| formula | symmetry | method | result |
|---|---|---|---|
| LuV6Sn6 | P6/mmm | PBEsol+SOC | TCR at 300 K 0.35 % per K; ρ(77 K) 17 μΩ cm; 8 nm wire resistivity at 300 K along the best of three axes 110 μΩ cm; current-weighted electron mean free path at 300 K 6.9 nm; Drude lifetime τ_D at T = 300 K 18 fs; κ_e (Wiedemann–Franz, 300 K) 8.7 W/m·K |
| MnPtAsO6 | #15 | r²SCAN+U | shortest As–O distance 1.81 Å; shortest Pt–O distance 1.97 Å; shortest Mn–O distance 1.99 Å |